Relaxed structures from a DFT study of an As dangling bond (backed by one As, one Ga and one In) near the interface of Al2O3 on As-terminated In0.5Ga0.5As(001)

They can include metastable forms and reference structures, such as a clean host or a free molecule. Learned potentials proposed many of the starting structures, and made any amorphous part.

A reaction's end (Al58As56ClGa24H4In24O81, net moment 1 μB), relaxed in r2SCAN under constraints:
248
Lattice="11.849 0 0 0 11.7451 0 -0.5169 -0.4714 31.2563" pbc="T T T"
As 0.918 0.741 0.241
As 7.958 2.086 0.198
As 4.172 4.754 0.23
As 8.131 7.781 0.264
As 10.685 4.911 0.433
H 5.277 5.787 0.389
As 0.717 6.562 0.505
As 9.617 9.746 0.627
As 3.474 9.384 0.664
In -0.02 2.802 1.55
In 5.813 8.766 1.553
Ga 2.666 11.514 1.611
Ga 8.539 0.053 1.731
In 5.76 2.986 1.663
Ga 2.654 5.772 1.914
Ga 9.032 6.004 1.881
In 11.724 8.675 1.868
As 4.13 1.367 3.008
As 10.097 1.446 3.102
As 7.412 4.468 3.112
As 4.209 7.249 3.198
As 7.268 10.232 3.208
As 1.438 4.167 3.298
As 1.414 10.189 3.318
As 10.165 7.367 3.519
In 5.676 -0.015 4.633
Ga 8.713 2.893 4.572
In 11.605 -0.054 4.661
Ga 2.874 2.787 4.671
In 5.743 5.773 4.691
Ga 2.83 8.7 4.683
In 11.743 5.709 4.765
Ga 8.672 8.826 4.764
As 1.44 1.367 6.126
As 7.338 1.433 6.08
As 4.145 10.227 6.148
As 4.186 4.272 6.168
As 10.042 4.302 6.156
As 1.47 7.25 6.172
As 7.305 7.299 6.16
As 10.053 10.262 6.203
Ga 2.779 -0.078 7.62
Ga 8.686 -0.005 7.598
In 5.784 2.847 7.644
In 11.699 2.858 7.591
Ga 2.815 5.774 7.6
Ga 8.693 5.829 7.592
In 11.681 8.737 7.602
In 5.739 8.778 7.64
As 4.155 1.39 9.104
As 10.076 1.421 9.066
As 1.425 4.351 9.073
As 7.342 4.376 9.094
As 4.143 7.261 9.067
As 10.053 7.291 9.077
As 1.415 10.215 9.091
As 7.349 10.266 9.086
In 11.668 -0.04 10.541
Ga 2.794 2.894 10.533
Ga 8.739 2.912 10.509
In 11.642 5.804 10.529
Ga 2.772 8.711 10.52
Ga 8.705 8.793 10.547
In 5.774 -0.04 10.596
In 5.716 5.822 10.569
As 1.388 1.478 11.994
As 7.39 1.496 12.013
As 10.083 4.322 12.033
As 1.363 7.285 11.998
As 7.311 7.323 12.007
As 4.177 10.146 11.968
As 10.092 10.251 12.04
As 4.132 4.345 12.06
Ga 2.811 -0.056 13.287
Ga 8.657 5.806 13.395
Ga 8.786 0.067 13.467
In 5.817 2.939 13.536
Ga 2.676 5.798 13.463
In -0.179 8.766 13.521
In -0.159 2.919 13.584
In 5.732 8.737 13.569
As 4.135 1.363 14.757
As 1.466 10.343 14.841
As 4.001 7.233 14.942
As 9.979 7.238 14.892
As 7.367 10.399 14.864
As 7.331 4.521 15.042
As 10.13 1.462 15.118
As 1.381 4.411 15.112
Ga 8.589 8.787 16.236
Ga 2.822 2.742 16.34
Ga 2.888 8.971 16.329
In 5.59 -0.072 16.37
Ga 8.716 3.043 16.463
In 11.538 5.905 16.539
In 0.088 0.1 16.557
In 5.504 5.796 16.55
As 6.568 8.01 17.556
As 0.755 8.111 17.591
As 10.668 9.675 17.554
H 8.402 0.413 17.692
As 7.304 1.465 17.719
As 4.616 3.608 17.704
As 2.205 0.907 17.826
As 4.721 9.703 17.898
As 10.04 4.507 18.222
H 0.866 7.848 19.072
Al 3.037 3.895 19.437
O 9.558 11.335 19.622
O 1.435 4.6 19.747
Al -0.119 3.65 19.822
O 6.913 5.858 19.819
O -0.045 1.818 19.894
Al 8.676 5.661 19.98
Al 6.928 7.775 19.963
Cl 1.256 10.363 19.995
Al 7.399 1.736 20.158
O 6.888 9.539 20.211
Al 1.559 0.995 20.277
Al 10.296 0.962 20.325
O 4.416 0.306 20.4
O 9.088 2.273 20.419
O 8.788 7.444 20.415
O 3.861 5.145 20.488
Al 8.268 10.597 20.484
Al 5.55 10.756 20.585
O 2.768 2.498 20.723
O 6.045 2.748 20.735
O 7.069 0.125 20.837
Al 4.47 1.901 20.898
Al 5.5 5.679 20.871
Al 2.168 5.822 21.048
O 5.457 7.444 21.116
O 2.608 7.517 21.379
O 11.205 3.74 21.52
O 8.81 4.82 21.55
O 0.447 6.207 21.702
Al 9.765 8.195 21.771
O 11.456 8.769 21.889
O 9.045 9.836 21.884
O 1.059 0.498 22.008
Al 9.428 3.165 21.996
Al 4.118 8.262 22.022
O 4.713 9.981 22.011
O 10.368 0.658 22.101
Al 0.69 10.436 22.295
O 6.3 5.049 22.38
Al 1.019 7.777 22.403
Al 6.229 3.255 22.509
O 7.834 2.437 22.619
O 4.45 2.62 22.588
O 2.272 4.88 22.552
Al 0.397 4.678 22.698
Al 2.799 3.27 22.833
Al 8.002 5.685 22.889
Al -0.129 1.615 23.013
O 9.117 7.082 23.025
O 1.906 9.386 23.005
Al 9.742 10.964 23.043
O 1.12 2.904 23.289
O 10.255 2.772 23.603
Al 4.794 10.934 23.578
O 4.072 7.671 23.73
O 11.327 10.641 23.728
O 5.92 0.708 23.754
O 8.48 -0.103 24.029
Al 7.527 1.392 24.025
O 3.56 0.494 24.137
O 1.184 7.344 24.137
O 8.434 4.669 24.315
O -0.352 5.087 24.318
O 6.116 9.929 24.345
O 6.174 3.152 24.35
Al 4.678 1.904 24.471
O 7.021 6.668 24.483
Al 2.536 8.575 24.564
O 0.31 1.173 24.696
O 3.209 3.206 24.675
Al 8.732 7.495 24.745
O 8.962 9.189 24.662
Al 10.073 4.082 24.81
O 3.757 9.937 24.839
Al 5.282 7.069 24.851
Al 7.716 10.299 24.941
Al 6.726 4.744 25.077
Al 1.542 2.34 25.237
O 5.011 5.376 25.306
Al 0.748 6.112 25.324
Al -0.088 11.358 25.276
Al 3.016 -0.337 25.679
O 7.922 1.611 25.799
Al 3.54 4.545 25.854
O 1.363 10.633 25.902
O 2.382 5.801 25.96
Al 5.306 9.795 25.979
O 9.568 6.792 26.054
O 2.468 1.232 26.338
O 4.958 1.95 26.282
O 0.915 3.516 26.32
O 5.294 8.04 26.334
O 2.275 8.369 26.341
O 10.457 0.096 26.417
O 9.905 3.368 26.418
Al 9.527 1.618 26.607
O 7.069 10.206 26.581
Al 6.584 2.372 26.693
O 6.872 4.132 26.721
O 0.282 6.698 26.947
O 4.409 11.05 26.887
O 11.145 9.22 27.235
Al 10.555 7.523 27.283
Al 1.147 9.485 27.336
O 3.478 3.791 27.492
Al 2.132 6.919 27.485
Al 3.511 1.974 27.567
Al 10.67 10.818 27.917
Al 1.094 3.578 28.037
Al 5.195 7.578 28.07
O 3.83 6.471 28.247
Al 7.713 9.975 28.213
Al 9.7 3.683 28.253
Al 6.772 4.831 28.335
O 8.453 8.426 28.341
O 9.386 1.905 28.372
O 6.913 2.004 28.363
O 0.497 11.067 28.379
O 6.596 6.566 28.457
O 9.068 11.104 28.602
Al 4.771 11.165 28.649
O 1.871 2.074 28.685
O 11.339 4.067 28.719
O 1.677 5.236 28.733
O 1.776 8.397 28.679
O 8.479 4.881 28.765
O 4.709 9.113 28.817
O 4.482 1.284 28.917
O 10.35 6.74 28.89
Al 3.615 4.846 28.99
O 6.58 11.129 29.005
Al 8.003 0.777 29.147
Al 8.456 6.83 29.102
O 5.437 4.063 29.197
O 2.995 11 29.207
Al 1.564 0.402 29.363
Al -0.086 5.7 29.363
Al 3.056 9.24 29.595
Al 5.709 2.322 29.652
H 9.505 9.484 30.449

A reaction's end (Al58As56ClGa24H4In24O81, net moment 1 μB), relaxed in r2SCAN:
248
Lattice="11.849 0 0 0 11.7451 0 -0.5169 -0.4714 31.2563" pbc="T T T"
As 0.906 0.729 0.241
As 7.961 2.094 0.212
As 4.161 4.742 0.231
As 8.12 7.772 0.263
As 10.657 4.879 0.428
H 5.268 5.769 0.415
As 0.687 6.534 0.514
As 9.607 9.734 0.63
As 3.459 9.365 0.66
In 11.809 2.781 1.555
In 5.797 8.751 1.553
Ga 2.648 11.49 1.611
Ga 8.528 0.038 1.731
In 5.745 2.96 1.666
Ga 2.634 5.75 1.913
Ga 9.012 5.978 1.876
In 11.704 8.649 1.874
As 4.114 1.338 3.003
As 10.084 1.42 3.105
As 7.394 4.444 3.111
As 4.194 7.225 3.192
As 7.257 10.21 3.203
As 1.424 4.141 3.295
As 1.398 10.162 3.316
As 10.145 7.336 3.517
In 5.659 -0.046 4.629
Ga 8.695 2.865 4.57
Ga 2.857 2.756 4.665
In 5.722 5.744 4.687
Ga 2.813 8.67 4.678
In 11.587 11.658 4.659
In 11.725 5.678 4.76
Ga 8.653 8.795 4.761
As 1.425 1.333 6.117
As 7.324 1.398 6.073
As 4.132 10.19 6.14
As 4.17 4.237 6.16
As 10.028 4.267 6.15
As 1.455 7.216 6.164
As 7.289 7.264 6.153
As 10.038 10.224 6.197
Ga 8.67 -0.046 7.589
In 5.766 2.807 7.634
In 11.682 2.818 7.583
Ga 2.796 5.735 7.59
Ga 8.677 5.791 7.583
In 5.721 8.737 7.634
In 11.665 8.697 7.597
Ga 2.762 11.628 7.607
As 4.139 1.345 9.087
As 10.063 1.373 9.053
As 1.411 4.307 9.063
As 7.329 4.332 9.078
As 4.127 7.215 9.057
As 10.039 7.247 9.068
As 1.404 10.173 9.078
As 7.336 10.222 9.074
In 11.653 -0.091 10.53
Ga 2.78 2.844 10.517
Ga 8.722 2.862 10.489
In 11.627 5.757 10.519
Ga 2.759 8.667 10.508
Ga 8.688 8.746 10.537
In 5.752 -0.092 10.576
In 5.7 5.771 10.555
As 1.382 1.424 11.979
As 7.365 1.446 11.988
As 4.127 4.279 12.044
As 10.065 4.262 12.009
As 1.351 7.239 11.979
As 7.289 7.273 11.989
As 4.169 10.096 11.957
As 10.08 10.199 12.026
Ga 2.791 -0.118 13.277
Ga 8.757 0.016 13.433
Ga 2.679 5.75 13.426
Ga 8.64 5.749 13.364
In 5.807 2.877 13.536
In -0.196 8.705 13.516
In -0.179 2.854 13.557
In 5.713 8.68 13.565
As 4.151 1.268 14.762
As 9.968 7.15 14.849
As 1.483 10.258 14.814
As 7.39 10.315 14.847
As 3.98 7.175 14.921
As 1.349 4.383 15.049
As 7.324 4.464 15.026
As 10.082 1.415 15.085
Ga 2.847 2.777 16.197
Ga 8.618 8.696 16.225
In 5.638 -0.183 16.366
In -0.093 -0.142 16.428
Ga 2.727 8.768 16.373
Ga 8.703 3.01 16.48
In 5.496 5.749 16.515
In -0.263 5.939 16.537
H 2.879 0.087 17.452
As 6.56 7.958 17.54
As 10.752 9.419 17.56
H 8.412 0.395 17.728
As 1.814 1.122 17.741
As 7.294 1.425 17.729
As 4.569 3.575 17.683
As 0.815 7.93 17.849
As 4.687 9.599 17.871
As 10.035 4.518 18.204
Al 3.035 3.936 19.434
O 9.588 11.367 19.637
Al -0.145 3.703 19.844
O 1.425 4.617 19.756
O 6.915 5.874 19.825
O -0.048 1.864 19.914
Al 8.68 5.676 19.977
Al 6.938 7.796 19.952
Cl 1.44 10.499 20.057
Al 7.394 1.747 20.164
O 6.911 9.564 20.181
O 4.457 0.328 20.342
Al 1.538 1.039 20.336
Al 10.289 1.003 20.346
O 9.077 2.308 20.433
O 8.795 7.462 20.413
O 3.857 5.18 20.474
Al 8.293 10.619 20.476
O 2.766 2.471 20.609
Al 5.576 10.774 20.579
O 6.037 2.761 20.739
O 7.092 0.138 20.86
Al 4.458 1.914 20.879
Al 5.499 5.712 20.87
Al 2.149 5.873 21.024
O 5.467 7.477 21.116
O 2.615 7.554 21.395
O 11.204 3.771 21.55
O 8.808 4.851 21.559
O 0.435 6.257 21.706
Al 9.788 8.224 21.756
O 11.479 8.837 21.877
O 9.054 9.858 21.886
Al 9.413 3.199 22.014
Al 4.131 8.297 22.022
O 4.727 10.019 22.012
O 1.033 0.56 22.059
O 10.355 0.706 22.124
Al 0.693 10.486 22.332
O 6.291 5.077 22.38
Al 1.03 7.826 22.4
Al 6.211 3.283 22.506
O 2.262 4.922 22.533
O 7.823 2.477 22.635
O 4.407 2.656 22.567
Al 0.39 4.734 22.706
Al 2.806 3.351 22.927
Al 7.997 5.727 22.891
Al -0.149 1.673 23.05
O 9.135 7.115 23.021
O 1.911 9.432 23.025
Al 9.738 10.993 23.047
O 1.129 2.95 23.337
O 10.243 2.816 23.625
Al 4.798 10.968 23.583
O 5.915 0.749 23.747
O 4.081 7.711 23.733
O 11.321 10.678 23.746
O 8.478 -0.074 24.037
Al 7.526 1.419 24.026
O 3.56 0.53 24.149
O 1.189 7.378 24.135
O 6.142 3.194 24.344
O 8.424 4.706 24.321
O -0.355 5.129 24.33
O 6.12 9.971 24.357
Al 4.681 1.934 24.488
O 7.026 6.711 24.467
Al 2.543 8.609 24.57
O 0.286 1.218 24.73
O 3.225 3.256 24.714
Al 8.744 7.529 24.738
O 8.968 9.223 24.668
Al 10.065 4.131 24.828
O 3.761 9.973 24.847
Al 5.294 7.114 24.852
Al 7.721 10.329 24.953
Al 6.719 4.771 25.079
Al -0.097 -0.352 25.295
Al 1.529 2.374 25.265
O 5.017 5.425 25.322
Al 0.747 6.157 25.331
Al 3.016 -0.304 25.688
O 7.918 1.648 25.801
Al 3.554 4.595 25.89
O 1.361 10.669 25.908
O 2.38 5.837 25.969
O 9.575 6.821 26.05
Al 5.309 9.834 25.989
O 2.469 1.268 26.348
O 4.962 1.973 26.296
O 0.914 3.555 26.344
O 5.3 8.078 26.339
O 2.275 8.403 26.345
O 10.443 0.123 26.433
O 9.9 3.404 26.432
Al 9.524 1.653 26.613
O 7.073 10.24 26.593
Al 6.586 2.397 26.712
O 6.864 4.157 26.724
O 4.407 11.082 26.899
O 0.281 6.736 26.956
O 11.143 9.253 27.243
Al 10.548 7.557 27.29
Al 1.145 9.518 27.34
O 3.485 3.822 27.512
Al 2.131 6.954 27.494
Al 3.513 2.004 27.582
Al 10.669 10.849 27.933
Al 1.096 3.608 28.059
Al 5.196 7.608 28.072
Al 7.716 10.001 28.224
Al 9.701 3.71 28.27
Al 6.771 4.86 28.338
O 3.832 6.499 28.252
O 8.458 8.449 28.339
O 9.386 1.93 28.38
O 6.916 2.032 28.38
O 0.501 11.099 28.38
O 6.597 6.594 28.452
O 9.07 11.126 28.624
O 1.873 2.101 28.7
O 11.341 4.095 28.733
O 1.678 5.271 28.743
O 1.775 8.428 28.682
Al 4.773 11.194 28.661
O 8.478 4.911 28.765
O 4.709 9.141 28.822
O 4.486 1.313 28.929
O 10.349 6.767 28.895
Al 3.618 4.877 29.008
O 6.58 11.153 29.014
Al 8.455 6.854 29.106
Al 8.005 0.801 29.163
O 5.444 4.095 29.21
O 2.998 11.028 29.224
Al 1.565 0.426 29.376
Al -0.084 5.732 29.365
Al 3.057 9.265 29.602
Al 5.71 2.352 29.67
H 9.501 9.471 30.454

A reaction's end (Al58As56ClGa24H4In24O81, net moment 1 μB), relaxed in r2SCAN:
248
Lattice="11.849 0 0 0 11.7451 0 -0.5169 -0.4714 31.2563" pbc="T T T"
As 0.925 0.735 0.226
As 7.95 2.079 0.249
As 4.137 4.707 0.209
As 8.12 7.741 0.261
As 10.651 4.837 0.404
H 5.245 5.73 0.407
As 0.673 6.503 0.503
As 3.467 9.352 0.644
As 9.604 9.701 0.642
In 11.804 2.756 1.562
In 5.795 8.72 1.553
Ga 2.648 11.47 1.604
Ga 8.526 0.006 1.744
In 5.722 2.939 1.684
Ga 2.624 5.712 1.906
Ga 9.005 5.938 1.859
In 11.693 8.611 1.887
As 4.106 1.303 3.009
As 10.087 1.386 3.107
As 7.388 4.416 3.109
As 4.189 7.189 3.178
As 7.256 10.173 3.205
As 1.42 4.11 3.296
As 1.397 10.134 3.304
As 10.136 7.284 3.513
Ga 8.691 2.83 4.568
In 5.657 11.662 4.633
Ga 2.851 2.72 4.671
In 5.717 5.716 4.688
Ga 2.812 8.637 4.667
In 11.59 11.62 4.664
In 11.72 5.639 4.769
Ga 8.652 8.75 4.762
As 1.425 1.291 6.122
As 7.326 1.359 6.067
As 4.13 10.148 6.134
As 4.171 4.199 6.156
As 10.024 4.224 6.15
As 1.457 7.181 6.151
As 7.288 7.226 6.156
As 10.043 10.178 6.193
Ga 8.673 -0.089 7.584
In 5.768 2.766 7.632
In 11.677 2.774 7.589
Ga 2.793 5.697 7.584
Ga 8.675 5.747 7.588
In 5.718 8.698 7.638
In 11.671 8.65 7.598
Ga 2.764 11.58 7.611
As 4.148 1.295 9.081
As 10.06 1.325 9.053
As 1.41 4.269 9.052
As 7.33 4.285 9.081
As 4.124 7.171 9.051
As 10.047 7.197 9.065
As 1.411 10.118 9.082
As 7.34 10.181 9.067
In 11.652 -0.148 10.524
Ga 2.78 2.798 10.498
Ga 8.72 2.811 10.499
In 5.689 5.723 10.548
In 11.626 5.702 10.53
Ga 2.767 8.614 10.524
Ga 8.696 8.702 10.527
In 5.766 -0.134 10.582
As 1.389 1.372 11.949
As 7.37 1.402 12.007
As 4.124 4.221 12.031
As 10.073 4.197 12.021
As 1.36 7.17 11.991
As 7.297 7.219 11.96
As 4.19 10.048 11.958
As 10.078 10.151 12.022
Ga 2.813 -0.147 13.256
Ga 2.672 5.658 13.443
Ga 8.628 5.691 13.351
Ga 8.771 -0.029 13.455
In 5.788 2.827 13.545
In -0.188 8.657 13.504
In -0.169 2.764 13.56
In 5.762 8.639 13.554
As 4.125 1.246 14.782
As 9.932 7.122 14.81
As 1.457 10.267 14.765
As 4.036 7.091 14.873
As 7.405 10.28 14.865
As 7.321 4.405 15.032
As 10.128 1.331 15.127
As 1.386 4.225 15.084
Ga 2.874 8.828 16.189
Ga 8.699 8.715 16.261
In 5.61 -0.21 16.355
Ga 2.771 2.547 16.401
In 11.457 5.689 16.39
Ga 8.69 2.914 16.456
In 5.521 5.708 16.546
In -0.02 -0.19 16.569
As 0.758 7.858 17.23
As 6.576 7.954 17.511
As 4.56 3.53 17.732
As 10.745 9.379 17.706
H 8.412 0.318 17.753
As 2.127 0.647 17.824
As 7.303 1.357 17.759
As 4.66 9.573 17.817
As 9.967 4.501 18.234
H 0.28 9.622 19.227
Al 3.017 3.976 19.429
O 9.664 -0.286 19.729
O 1.413 4.684 19.747
Cl 1.568 9.599 19.727
Al -0.165 3.775 19.846
O 6.887 5.914 19.824
Al 6.93 7.859 19.915
O -0.026 1.984 19.954
Al 8.642 5.726 19.977
Al 1.559 1.116 20.155
Al 7.447 1.771 20.185
O 6.943 9.639 20.164
O 4.534 0.365 20.336
O 8.784 7.506 20.405
Al 10.383 1.061 20.484
O 9.119 2.344 20.501
O 3.836 5.179 20.546
Al 8.35 10.679 20.5
O 2.756 2.532 20.649
O 6.085 2.812 20.715
Al 5.652 10.845 20.654
Al 4.491 1.976 20.792
O 7.155 0.185 20.943
Al 5.485 5.762 20.879
Al 2.145 5.86 21.046
O 5.482 7.531 21.103
O 1.12 0.134 21.535
O 2.684 7.492 21.487
O 11.145 3.902 21.566
O 8.742 4.963 21.599
O 0.401 6.418 21.596
Al 9.831 8.259 21.703
O -0.343 8.914 21.937
O 9.099 9.882 21.888
Al 9.349 3.325 22.01
Al 4.176 8.321 22.047
O 4.759 10.047 22.032
O 10.436 0.753 22.268
O 6.245 5.141 22.408
Al 1.091 7.88 22.397
Al 0.678 10.445 22.389
O 4.414 2.674 22.516
Al 6.185 3.342 22.474
O 2 4.791 22.502
O 7.803 2.562 22.646
Al 0.195 5.006 22.621
Al 2.722 3.236 22.781
Al 7.931 5.891 22.93
O 9.27 7.16 23.004
O 1.948 9.423 23.043
Al 9.738 10.877 23.205
Al 11.443 1.809 23.311
O 1.235 2.49 23.333
Al 4.803 10.993 23.596
O 5.9 0.765 23.743
O 10.136 2.994 23.655
O 4.127 7.738 23.753
O 11.404 10.765 23.826
O 8.477 0.026 24.029
Al 7.487 1.488 24.019
O 3.546 0.532 24.131
O 1.245 7.32 24.102
O 6.125 3.17 24.321
O -0.394 5.185 24.312
O 7.094 7.034 24.267
Al 4.646 1.958 24.446
O 8.334 4.841 24.383
O 6.143 10.024 24.386
O 9.058 9.43 24.538
O 3.236 3.316 24.632
Al 8.809 7.711 24.647
Al 2.591 8.583 24.575
Al 5.402 7.187 24.821
Al 9.984 4.278 24.887
O 3.775 9.986 24.863
O -0.02 1.4 25.009
Al 7.729 10.448 24.975
Al 6.697 4.646 25.118
Al 1.518 2.405 25.22
O 5.124 5.484 25.294
Al 0.828 6.092 25.322
Al -0.128 -0.282 25.41
Al 3.024 -0.282 25.681
O 7.905 1.674 25.813
Al 3.612 4.624 25.826
O 2.487 5.91 25.949
O 1.362 10.745 25.943
O 9.574 6.965 25.981
Al 5.327 9.862 26.006
O 0.981 3.701 26.25
O 2.46 1.317 26.291
O 4.949 1.981 26.271
O 5.341 8.105 26.34
O 2.254 8.447 26.335
O 9.877 3.453 26.444
O 10.325 0.041 26.495
Al 9.534 1.667 26.605
O 7.119 10.268 26.612
Al 6.566 2.337 26.771
O 6.838 4.099 26.762
O 0.311 6.713 26.91
O 4.42 11.124 26.893
Al 10.603 7.549 27.251
O 11.155 9.25 27.272
Al 1.149 9.559 27.35
Al 3.506 2.04 27.546
O 3.515 3.86 27.466
Al 2.157 6.987 27.484
Al 1.112 3.664 27.987
Al 10.633 10.822 28.001
Al 5.218 7.626 28.07
Al 9.703 3.713 28.297
O 3.846 6.532 28.262
Al 7.697 10.024 28.275
O 9.384 1.938 28.375
O 6.904 2.025 28.436
Al 6.769 4.851 28.357
O 6.601 6.585 28.436
O 8.41 8.471 28.387
O 0.474 11.13 28.382
O 1.856 2.135 28.628
O 11.36 4.109 28.69
O 1.692 5.3 28.711
O 1.778 8.447 28.672
O 9.058 11.12 28.734
Al 4.757 11.224 28.659
O 8.479 4.917 28.764
O 10.355 6.765 28.846
O 4.71 9.165 28.801
O 4.458 1.343 28.912
Al 3.627 4.896 28.987
O 6.552 11.177 29.028
Al 8.453 6.862 29.101
Al 8.009 0.813 29.215
O 5.435 4.103 29.224
O 2.98 11.043 29.196
Al 1.556 0.463 29.356
Al -0.075 5.737 29.356
Al 3.062 9.279 29.595
Al 5.676 2.36 29.709
H 9.516 9.427 30.47

A reaction's end (Al58As56ClGa24H4In24O81, net moment 1 μB), relaxed in r2SCAN:
248
Lattice="11.849 0 0 0 11.7451 0 -0.5169 -0.4714 31.2563" pbc="T T T"
As 0.91 0.727 0.24
As 7.962 2.092 0.213
As 4.162 4.737 0.226
As 8.122 7.767 0.263
As 10.657 4.872 0.423
H 5.268 5.765 0.411
As 0.685 6.528 0.507
As 9.608 9.73 0.631
As 3.462 9.361 0.657
In 5.8 8.746 1.55
In 11.81 2.777 1.553
Ga 2.65 11.486 1.61
Ga 8.528 0.033 1.73
In 5.744 2.956 1.665
Ga 2.634 5.745 1.907
Ga 9.014 5.972 1.874
In 11.705 8.643 1.873
As 4.114 1.334 3.003
As 10.085 1.415 3.102
As 7.393 4.439 3.11
As 4.193 7.219 3.188
As 7.258 10.205 3.201
As 1.425 4.137 3.291
As 1.398 10.157 3.314
As 10.146 7.33 3.515
In 5.66 -0.051 4.628
Ga 8.696 2.859 4.567
Ga 2.857 2.753 4.663
In 5.722 5.741 4.684
Ga 2.815 8.665 4.675
In 11.588 11.654 4.658
In 11.726 5.672 4.759
Ga 8.654 8.79 4.758
As 1.424 1.331 6.115
As 7.325 1.392 6.07
As 10.029 4.261 6.148
As 4.133 10.184 6.137
As 4.17 4.234 6.157
As 1.457 7.209 6.161
As 7.289 7.26 6.151
As 10.039 10.218 6.194
Ga 8.67 -0.052 7.587
In 5.767 2.803 7.63
In 11.681 2.814 7.587
Ga 2.799 5.73 7.591
Ga 8.679 5.786 7.579
In 5.721 8.731 7.635
In 11.667 8.691 7.592
Ga 2.762 11.624 7.601
As 4.139 1.34 9.08
As 10.061 1.366 9.053
As 1.412 4.304 9.065
As 7.33 4.327 9.073
As 4.129 7.209 9.059
As 10.041 7.241 9.063
As 1.405 10.169 9.071
As 7.336 10.217 9.074
In 11.653 -0.101 10.526
Ga 2.783 2.836 10.515
Ga 8.717 2.855 10.487
In 11.63 5.758 10.52
Ga 2.76 8.669 10.503
Ga 8.69 8.738 10.534
In 5.748 -0.095 10.574
In 5.705 5.763 10.556
As 1.386 1.408 11.973
As 7.354 1.444 11.991
As 4.131 4.269 12.041
As 10.066 4.253 11.998
As 1.352 7.251 11.978
As 7.296 7.267 11.987
As 4.172 10.091 11.959
As 10.078 10.193 12.024
Ga 2.791 -0.129 13.283
Ga 8.745 0.006 13.427
Ga 8.646 5.735 13.358
Ga 2.689 5.757 13.407
In -0.18 2.84 13.539
In -0.2 8.708 13.525
In 5.798 2.868 13.555
In 5.726 8.681 13.564
As 4.138 1.25 14.786
As 9.968 7.13 14.844
As 1.493 10.254 14.837
As 3.998 7.173 14.907
As 7.39 10.313 14.86
As 1.355 4.381 15
As 7.328 4.459 15.026
As 10.073 1.411 15.065
Ga 2.838 2.803 16.187
Ga 8.629 8.679 16.216
In 5.63 -0.19 16.395
In -0.062 -0.085 16.424
Ga 2.718 8.725 16.371
Ga 8.714 3.012 16.484
In 5.504 5.753 16.514
In -0.223 5.927 16.508
As 6.566 7.962 17.546
As 10.815 9.388 17.483
H 8.413 0.396 17.719
As 1.748 1.257 17.73
As 7.3 1.429 17.731
As 4.572 3.58 17.677
As 0.89 7.853 17.872
As 4.678 9.591 17.883
As 10.052 4.512 18.191
H 10.53 9.627 18.933
Al 3.027 3.925 19.427
O 9.523 11.395 19.659
Al -0.136 3.674 19.833
O 1.423 4.611 19.758
O 6.915 5.871 19.822
O -0.034 1.829 19.956
Al 8.681 5.671 19.964
Al 6.935 7.794 19.953
Cl 1.411 10.513 20.037
Al 7.404 1.738 20.17
O 6.894 9.56 20.197
O 4.409 0.32 20.352
Al 1.564 1.02 20.373
Al 10.291 0.979 20.389
O 8.801 7.458 20.395
O 9.09 2.294 20.456
O 3.855 5.169 20.47
Al 8.254 10.629 20.517
O 2.766 2.469 20.624
Al 5.538 10.764 20.56
O 6.04 2.757 20.735
O 7.043 0.141 20.871
Al 4.463 1.911 20.88
Al 5.496 5.706 20.865
Al 2.145 5.867 21.016
O 5.464 7.469 21.115
O 2.615 7.546 21.394
O 11.199 3.778 21.536
O 8.804 4.858 21.553
O 0.431 6.258 21.704
Al 9.792 8.214 21.736
O 11.48 8.839 21.875
O 9.05 9.839 21.885
Al 9.415 3.214 22.01
Al 4.127 8.29 22.021
O 4.715 10.012 22.011
O 1.063 0.541 22.091
O 10.379 0.636 22.152
O 6.289 5.077 22.378
Al 1.032 7.822 22.397
Al 0.69 10.479 22.351
Al 6.211 3.284 22.502
O 2.254 4.913 22.526
O 7.824 2.484 22.632
O 4.412 2.653 22.567
Al 0.386 4.73 22.696
Al 2.801 3.34 22.913
Al 7.995 5.732 22.889
O 9.145 7.114 23.008
O 1.917 9.422 23.02
Al -0.149 1.646 23.061
Al 9.737 10.913 23.106
O 1.125 2.935 23.331
O 10.244 2.804 23.613
Al 4.796 10.966 23.578
O 4.081 7.706 23.733
O 5.919 0.747 23.752
O 11.341 10.646 23.784
O 8.478 -0.063 24.037
Al 7.529 1.426 24.023
O 3.564 0.529 24.149
O 1.189 7.374 24.134
O 6.147 3.193 24.343
O 8.429 4.707 24.318
O -0.357 5.122 24.325
O 7.036 6.727 24.448
O 6.119 9.968 24.354
Al 4.684 1.934 24.485
Al 2.546 8.602 24.569
O 8.98 9.265 24.597
O 0.281 1.217 24.746
O 3.226 3.257 24.705
Al 8.752 7.562 24.71
Al 10.068 4.118 24.818
Al 5.303 7.114 24.843
O 3.763 9.97 24.848
Al 7.714 10.347 24.948
Al 6.725 4.766 25.076
Al -0.086 -0.355 25.317
Al 1.532 2.375 25.26
O 5.028 5.426 25.317
Al 0.75 6.15 25.327
Al 3.024 -0.302 25.69
O 7.92 1.649 25.802
Al 3.56 4.595 25.88
O 1.376 10.673 25.924
O 2.385 5.835 25.964
O 9.568 6.874 26.037
Al 5.31 9.829 25.986
O 2.475 1.271 26.345
O 4.965 1.976 26.294
O 0.918 3.558 26.339
O 5.306 8.074 26.334
O 2.277 8.399 26.344
O 10.444 0.12 26.443
O 9.905 3.402 26.427
Al 9.527 1.651 26.614
O 7.085 10.227 26.588
Al 6.588 2.397 26.713
O 6.87 4.157 26.722
O 0.279 6.732 26.95
O 4.418 11.085 26.895
O 11.15 9.258 27.245
Al 10.553 7.565 27.287
Al 1.154 9.517 27.344
O 3.49 3.825 27.506
Al 2.134 6.948 27.492
Al 3.517 2.008 27.58
Al 10.673 10.851 27.946
Al 1.101 3.611 28.053
Al 5.203 7.607 28.068
O 3.839 6.5 28.247
Al 7.72 10.003 28.227
Al 9.707 3.71 28.269
Al 6.777 4.86 28.335
O 8.462 8.454 28.348
O 9.39 1.933 28.38
O 6.92 2.036 28.381
O 6.603 6.595 28.45
O 0.505 11.101 28.387
O 9.073 11.128 28.631
O 1.878 2.105 28.697
O 11.347 4.098 28.728
O 1.683 5.278 28.734
O 1.781 8.426 28.682
Al 4.777 11.197 28.658
O 8.484 4.912 28.761
O 4.715 9.141 28.816
O 4.489 1.315 28.927
O 10.352 6.769 28.888
Al 3.627 4.878 29.003
O 6.583 11.157 29.008
Al 8.459 6.856 29.106
Al 8.009 0.805 29.165
O 5.448 4.098 29.207
O 3.004 11.027 29.22
Al 1.572 0.43 29.377
Al -0.079 5.736 29.357
Al 3.064 9.264 29.6
Al 5.713 2.355 29.67
H 9.503 9.467 30.454
